First-principles data

Σ61 (650)[001] symmetric tilt grain boundary in diamond-cubic Si by DFT (r2SCAN) (remark: from thin grains and few k-points, so it can be tenths of an eV off; may depend on the cell's size) → highest occupied level relative to the bulk VBM 0.11 eV, lowest empty level referenced to the bulk CBM -0.04 eV
gas-phase dissociative electron attachment e⁻ + GaMe2(O2CH) → GaMe2 + O2CH⁻ by r2SCAN-D4//ωB97X-D3(BJ) (remark: not checked against measurements) → 0 K thermochemical limit for the reaction 1.57 eV
uncovered (110) face of tungsten, C atom (in C6H5CoO; bonded to H, 2 C and Co; one of 5 alike) of reacted CoCp(CO)2 (split into C6H5CoO (on W) and CO (on W)), θ = 0.88 nm⁻² by r2SCAN+rVV10 (remark: other products may be lower) → internuclear distance of the carbon-hydrogen bond 1.08 Å, d(C–C) 1.42 Å, internuclear distance of the carbon-cobalt bond 2.07 Å, height along the surface normal, measured from the adsorbate-free slab's topmost heavy atom 3.9 Å
N on O's site in amorphous In-Ga oxide (In:Ga = 1:5), at an O site originally bonded to Ga at 1.84 Å, Ga at 1.90 Å, Ga at 1.98 Å, Fermi level at the conduction band minimum, against ½N2 and ½O2 by HISS (remark: a learned potential made the glass; not checked against measurements, and a related check on crystals missed; a single hole may be bound too weakly; one site in one model) → formation energy of the defect in the 0 charge state 4.65 eV
bare RuAl(110), F atom (in C2H6FSi; bonded to Si, and to Ru of the surface) of reacted SiMe3F (split into C2H6FSi (on Ru) and CH3 (on Ru)), coverage 1.00 per nm² by r2SCAN ΔSCF on r2SCAN+rVV10 geometries (remark: its lab check passed, but had no case like this; other products may be lower) → fluorine 1s electron binding energy below the Fermi level after calibration against a single experimental peak 685.11 eV
beta-Ga₂O₃, Mgᵢ migration, path: the lowest for long-range travel along one line, charge +2 by hybrid DFT (HSE06) (remark: a rival form or path lies close; not checked against measurements) → lowest principal value of the elastic dipole difference, saddle point minus orientation-averaged ground state (positive = expansive) -6.3 eV, intermediate principal component of the activation elastic dipole, saddle point minus orientation-averaged ground state (positive if it expands the crystal) -2.8 eV, maximum eigenvalue of the elastic dipole difference P_saddle − ⟨Pgs⟩, with ⟨ ⟩ the average over orientations (positive = expansive) 0.0 eV
non-crystalline HfO₂ with 6.7 surface OH groups per square nanometer, reaction O-H* + Hf(NMe2)4 → O-Hf(NMe2)3* + HNMe2 (Hf(NMe2)4 = tetrakis(dimethylamido)hafnium) at a full inhibitor layer of aniline (bound by aniline + OH* → C6H6N* + H2O; 4.2 per nm²), less one molecule per cell,, 1.19 nm² periodic slab model by HSE06-D3(BJ)//r2SCAN+rVV10 (remark: not checked against measurements; a surface atom is drawn up, over an unknown barrier; an unconfirmed saddle; one patch of a glass that a learned potential made) → transition-state energy relative to the separated reactants 0.35 eV, energy barrier with respect to the adsorbed state 1.36 eV, inhibitor-induced shift in transition-state energy (inhibited minus uninhibited surface, each at its best site) 2.41 eV
F_O in free-standing monolayer SnO by dielectric-dependent range-separated hybrid r2SCAN (remark: such values missed their lab check) → (+/0) level relative to the valence band maximum 3.25 eV, (+/0) level's depth below the conduction band minimum 2.37 eV, ε(+1/0) vs. vacuum -3.80 eV, (0/-) level relative to the valence band maximum 3.91 eV, (0/-) level's depth below the conduction band minimum 1.71 eV, ε(0/-1) vs. vacuum -3.15 eV